| Crystal | Space group | Case | Functional | Intraband plasma frequency [eV] |
|---|---|---|---|---|
| BaNiP (barium nickel phosphide) | #194 | - | r2SCAN+rVV10, from the optical spectrum | 4.11 |
| intermetallic SrPbBi | #194 | - | r2SCAN, from the optical spectrum | 5.27 |
| Nb2InC MAX phase | P63/mmc | - | r2SCAN, from the optical spectrum | 4.24 |
| LiSr2Mg3 | P63/mmc | wavelength: 300, thickness: 10 | PBE, from the optical spectrum | 3.79 |
| Li$_3$Cu$_2$P$_2$ (lithium copper phosphide) | #166 | - | r2SCAN, from the optical spectrum | 4.43 |
| CaHf2S4 | P2/m | - | r2SCAN, from the optical spectrum | 4.13 |
| BaPbBiSb (barium lead bismuth antimonide) | #47 | - | r2SCAN+rVV10, from the optical spectrum | 5.87 |
| Hf2TaN4 | Cmmm | wavelength: 633, thickness: 10 | PBE, from the optical spectrum | 4.57 |
| YIrP (yttrium iridium phosphide) | #109 | wavelength: 1240, thickness: 10 | r2SCAN, from the optical spectrum | 3.83 |
| intermetallic Ba$_2$Hg | #139 | - | r2SCAN+rVV10, from the optical spectrum | 3.60 |
| Li2CuSi2 | I41/amd | wavelength: 633, thickness: 10 | r2SCAN, from the optical spectrum | 5.11 |
| Heusler LiPd$_2$Ge | #225 | - | r2SCAN, from the optical spectrum | 7.23 |
| Ti$_2$InB$_2$ (titanium indium boride) | #187 | - | r2SCAN+rVV10, from the optical spectrum | 3.74 |
| NaCa$_2$As$_3$ (sodium calcium arsenide) | #63 | - | r2SCAN+rVV10, from the optical spectrum | 5.41 |
| NbCoB (niobium cobalt boride) | #62 | - | r2SCAN, from the optical spectrum | 3.40 |
| intermetallic SrHg$_4$ | #74 | - | r2SCAN, from the optical spectrum | 5.02 |